DFT results

the gas-phase reaction SnH3F → SnH2 + HF by r2SCAN-D4//PBE0-D3(BJ) (remark: not checked against measurements) → one-step enthalpic barrier at 298 K 195.0 kJ/mol
the gas-phase reaction CH3CH2SH + cyclo[OSiH2OSiH2] → CH3CH2SSiH2OSiH2OH, second reactant: a molecular model of a siloxane ring of two Si; surface modeled: silica by ωB97M-V//ωB97X-D3(BJ) (remark: not checked against measurements) → ΔH‡ (298 K, singlet path, vs. separated reactants) 81.8 kJ/mol